hybrid DFT (HSE06) run on amorphous Hf0.1667Si0.1667O0.6667, Re-for-Hf substitution, averaged over sites (remark: this method failed its lab check; a learned potential made the glass) finished: effective correlation energy U for charge state +2 = 1.05 eV, effective correlation energy U for charge state +1 = 0.61 eV, effective correlation energy U for charge state 0 = 1.26 eV
hybrid DFT (HSE06) run on amorphous Si–N (42.9 at.% Si and 57.1 at.% N), H-for-N substitution, averaged over sites (remark: this method failed its lab check in oxides; a learned potential made the glass) finished: effective correlation energy U for charge state +1 = -1.10 eV
hybrid DFT (HSE06) run on amorphous Ga0.4O0.6, interstitial Ti, averaged over sites (remark: this method failed its lab check; a learned potential made the glass) finished: effective correlation energy U for charge state +2 = -0.16 eV
hybrid DFT (HSE06) run on amorphous Si0.4N0.4O0.2, Nb-for-Si substitution, averaged over sites (remark: this method failed its lab check in oxides; a learned potential made the glass) finished: effective correlation energy U for charge state 0 = 1.03 eV
hybrid DFT (HSE06) run on amorphous InGaZnO4, Ni on Ga's site, mean over sites (remark: this method failed its lab check; a learned potential made the glass) finished: effective correlation energy U for charge state 0 = 1.20 eV
hybrid DFT (HSE06) run on amorphous Si0.3333O0.6667, holes trapped by the film itself, averaged over sites (remark: this method failed its lab check; a learned potential made the glass; HSE06 spreads holes too much in silica; only 2 of 6 sites gave a value) finished: effective correlation energy U for charge state +1 = 1.02 eV
hybrid DFT (HSE06) run on amorphous Si0.3636N0.1818O0.4545, Nb-for-Si substitution, averaged over sites (remark: this method failed its lab check in oxides; a learned potential made the glass; HSE06 spreads holes too much in silica) finished: effective correlation energy U for charge state 0 = 1.90 eV
hybrid DFT (HSE06) run on amorphous Zr0.1667Si0.1667O0.6667, interstitial Cu, averaged over sites (remark: this method failed its lab check; a learned potential made the glass; only 1 of 6 sites gave a value) finished: effective correlation energy U for charge state +2 = 2.34 eV
hybrid DFT (HSE06) run on amorphous Hf0.3333O0.6667, Au-for-Hf substitution, averaged over sites (remark: this method failed its lab check; a learned potential made the glass) finished: effective correlation energy U for charge state -2 = -0.29 eV
hybrid DFT (HSE06) run on amorphous Al0.2857Mg0.1429O0.5714, interstitial B, averaged over sites (remark: this method failed its lab check; a learned potential made the glass) finished: effective correlation energy U for charge state +2 = -1.16 eV
hybrid DFT (HSE06) run on amorphous W0.25O0.75, Co-for-W substitution, averaged over sites (remark: this method failed its lab check; a learned potential made the glass; only 2 of 6 sites gave a value) finished: effective correlation energy U for charge state -3 = 0.66 eV